Computed values

When Mo2Re2SSe7 [P3m1] (at 4 GPa) is calculated with r²SCAN+D3(BJ), the volume change is -6.757 %.
When D019 YAl₃ [No. 194] (biaxially strained by -2.4% in the (0001) plane) is calculated with DFT (r2SCAN), the DOS near E_F (about ±0.2 eV) is 0.360 states/eV per atom and the mean in-plane stress σ_∥ (positive = tensile) is -4.181 GPa.
We ran HSE06@PBE on CsRb3H4 [Pm-3m] (+1.5% uniaxial strain along [110], other dimensions held) and found that its theoretical band gap E_g is 3.4 eV.
We ran PET-MAD-S 1.6 (machine-learned potential) on TiNbAlC [P-6m2] and found that its cell volume per atom is 14 Å^3/atom.